Simulation summary

Task: estimate the DFT-r2SCAN result for orthorhombic CaLaGa₃ (Cmcm).
Answer: absorptive part ε_2 of the interband dielectric function averaged from 800 to 2500 nm 21

Q: What does DFT-r2SCAN give for Zr6In5Sn (Immm)?
A: The absorptive part ε_2 of the interband dielectric function averaged from 800 to 2500 nm is 19.

Task: estimate the DFT-r2SCAN result for NiCu15 (P-6m2).
Answer: absorptive part ε_2 of the interband dielectric function averaged from 800 to 2500 nm 20

Task: estimate the DFT-r2SCAN result for orthorhombic W₃IrB₃ (Cmcm).
Answer: absorptive part ε_2 of the interband dielectric function averaged from 800 to 2500 nm 53

Q: What does DFT-r2SCAN give for orthorhombic VIr₂Al₈ (Immm)?
A: The absorptive part ε_2 of the interband dielectric function averaged from 800 to 2500 nm is 17.

Q: What does DFT-r2SCAN give for Ru2SnSi (P4/mmm)?
A: The absorptive part ε_2 of the interband dielectric function averaged from 800 to 2500 nm is 19.

Q: What does DFT-r2SCAN give for tetragonal La₂CoGaSn (P4/mmm)?
A: The absorptive part ε_2 of the interband dielectric function averaged from 800 to 2500 nm is 40.

Task: estimate the DFT-r2SCAN result for hexagonal Ir₉In₅B₄ (P-62m).
Answer: absorptive part ε_2 of the interband dielectric function averaged from 800 to 2500 nm 30